{"compound": "Si dangling bond (backed by two C and one N) with added H near the interface of nitrided SiO2 on 4H-SiC(11-20)", "system": "Δz = 0.7 Å into 4H-SiC from interface 1", "method": "HSE06", "remark": "one site in one model; a lower structure may be missing; this method missed its lab check", "passivation reaction energy E_r w.r.t. H₂ molecules, with the Fermi energy at the centre of the 4H-SiC band gap (negative values exothermic) [eV]": -1.68}
{"compound": "an isolated pair of neutral Hf and Pb atoms", "system": "lowest electronic state found, relative to the separate atoms", "method": "scalar-relativistic Hartree-Fock", "remark": "not checked against measurements", "E_int at R = 0.45 Å [eV]": 7797.8, "E_int at R = 0.5 Å [eV]": 5452.0, "E_int at R = 0.6 Å [eV]": 2792.7, "E_int at R = 0.7 Å [eV]": 1549.5, "E_int at R = 0.8 Å [eV]": 901.0, "E_int at R = 0.9 Å [eV]": 544.1}
{"compound": "low-density a-InGaZnO₄ model with ρ = 5.53 g·cm⁻³", "system": "In atom (bonded to 6 O; 3.24 Å from the defect) at interstitial H (charge -1; as a hydroxyl; nearest metals Zn at 2.4 Å, Zn at 2.5 Å, Zn at 2.7 Å, In at 3.2 Å and Ga at 3.3 Å)", "method": "r2SCAN", "remark": "not checked against measurements; a learned potential made the glass; it may ionize in a larger cell; metals trap two of the electrons, and in HSE06 such forms are almost never as stable as charge +1; includes a lasting rearrangement of the glass; without the cell's charged background, about 0.2 eV higher per unit of positive charge; with the core hole its sign may differ", "ΔE_B(In 1s, initial state) with respect to the pristine-film In average [eV]": -0.07, "In 1s binding energy shift without final-state effects, relative to the same atom in the absence of the defect [eV]": -0.07}
{"compound": "reaction cyclo[C(CH2CH3)CH2CH2CHCH]* → EtCpH* + H* on Si-terminated CoSi2(111)", "system": "EtCpH: 1-ethylcyclopentadiene", "method": "harmonic transition-state theory on optB88-vdW//rev-vdW-DF2", "remark": "the same calculation in rev-vdW-DF2 missed its lab check on barriers", "base-10 logarithm of the forward reaction rate constant in s⁻¹ at 200 °C": 4.4, "base-10 logarithm of the forward reaction rate constant in s⁻¹ at 300 °C": 5.9, "base-10 logarithm of the forward reaction rate constant in s⁻¹ at 400 °C": 6.9, "lg(k_rev/s⁻¹) at 300 °C, site-normalised, unit coverages": 9.2}
{"compound": "Zn on Al's site near the interface of amorphous Al2O3 on amorphous InGaZn4O7", "system": "0.4 Å into the amorphous InGaZn4O7 from interface 1, at a site bonded to 5 O", "method": "HSE06", "remark": "one site in one model", "net spin moment, q = 0 [μB]": 1, "nearest-neighbor distance of the Zn atom, to O, charge state 0 [Å]": 1.893, "Q(Zn) from IAO analysis, charge state 0 [e]": 1.51, "Hirshfeld spin on the main spin-bearing atom, O, q = 0 [μB]": 0.66}
{"compound": "Sc solute atom in the [001]-tilt Σ5 (310) symmetric grain boundary of bcc Mo", "system": "Γ = 1/0.78 atoms/nm²", "method": "r2SCAN", "remark": "only its sign was checked against measurements", "Δ(2γ_int) per solute atom in the Rice-Wang model, solute at its most stable site on either fracture surface (negative = embrittling) [eV]": -1.37, "change in work of separation per unit area (solute at its most stable site on either fracture surface) [J m-2]": -0.28}
{"compound": "bare a-Al₂O₃", "system": "lateral cell area of 1.11 nm²", "method": "r2SCAN+rVV10", "remark": "one patch of a glass that a learned potential made", "E_VBM − E_vac for the upper half of the slab [eV]": -7.21, "lowest empty level of the top half of the slab, measured from vacuum [eV]": -2.87}
{"compound": "isolated TiO₂(001) slab of 6 cation layers cleaved from bulk anatase (I41/amd)", "system": "in-plane cell optimized, areas taken as A_0 (as cut), no surface passivation", "method": "HSE06 on r2SCAN+rVV10 geometries", "remark": "not checked against measurements; the k-mesh can miss a band edge", "χ (bulk CBM, two-surface average) [eV]": 4.51}
{"compound": "reaction RhCp(CO)2* → Rh(CO)2* + (Cp)* on Rh(111) precovered with 12.7 H per nm²", "system": "simulation cell of 1.57 nm² in the surface plane", "method": "optB88-vdW//rev-vdW-DF2", "remark": "the same calculation in rev-vdW-DF2 missed its lab check on clean surfaces' barriers; DFT didn't follow the whole path", "activation energy (E_a) relative to the adsorbed reactant state [eV]": 0.62, "E_TS relative to the gas-phase reactant [eV]": -1.96}
{"compound": "diamond cubic silicon", "system": "Re in an interstitial position, lowest-energy configuration for each charge state", "method": "HSE06", "ΔE_f (q = -1, E_F = E_VBM) at a hydrostatic volume change ΔV/V_0 = -1.5% [meV]": -16, "ΔE_f (q = -1, E_F = E_VBM) at a hydrostatic volume change ΔV/V_0 = +1.5% [meV]": 17, "ΔE^f (q = -1, E_F = E_v, σ ∥ [110], ε = -1%) [meV]": -84, "ΔE^f (q = -1, E_F = E_v, σ ∥ [110], ε = +1%) [meV]": -37}
{"compound": "near-interface N vacancy in SiO₂/Si₃N₄", "system": "z = 3.1 Å into a-Si₃N₄ (z = 0 at interface 1), bonding neighbors: 3 Si", "method": "HSE06", "remark": "one site in one model; this method missed its lab check", "Fermi contact coupling of 29Si at the atom carrying the most spin, charge state -2 [MHz]": -885.3}
{"compound": "an isolated pair of neutral Mo and Os atoms", "system": "lowest electronic state found, head-on collision, by centre-of-mass energy", "method": "scalar-relativistic CCSD(T)", "remark": "not checked against measurements; lacks spin-orbit coupling, which matters here; less sure, as one determinant describes the pair poorly", "turning-point distance for a collision energy of 1 eV [Å]": 1.679, "turning-point distance for a collision energy of 3 eV [Å]": 1.632, "turning-point distance for a collision energy of 10 eV [Å]": 1.523, "turning-point distance for a collision energy of 100 eV [Å]": 1.158}